Calculated properties

Co(tmeda)Cl2/purge/SiH4/purge thermal ALD cycle for CoSi2 on CoSi2(110) (Co/Si termination), doses: 10 Pa for 2 s then 100 Pa for 10 s, with 5 s purges, tmeda: tetramethylethylenediamine | a mean-field microkinetic model on r2SCAN+rVV10//rev-vdW-DF2 (worse than guessing on published processes) (remark: this model missed its lab check; growth from the precursor alone may be false; the model has no sink for the precursor's carbon, so any that stays limits growth; some by-products' volatility is assumed; saturation is unsure, as dense layers rebuild the surface; no growth of CoSi2, with solid SiC favoured; that may be false, as this functional puts deposition too far uphill) | net Co GPC at 400 °C 0.00 atoms/nm² | net Si GPC at 400 °C 0.0072 atoms/nm²
thermal ALD of Co on Co(0001) from CoCp(CO)2, then (CH3)2NNH2, doses: 10 Pa for 2 s then 100 Pa for 10 s, with 5 s purges | a mean-field microkinetic model on RPBE//rev-vdW-DF2 (worse than guessing on published processes) (remark: this model missed its lab check; the model has no sink for the precursor's carbon, so any that stays limits growth; saturation is unsure, as dense layers rebuild the surface; no growth of Co, with solid C favoured; that may be false, as this functional puts deposition too far uphill) | net Co GPC at 100 °C 0.0097 atoms/nm² | net Co GPC at 200 °C 0.011 atoms/nm² | net Co GPC at 300 °C 0.00 atoms/nm²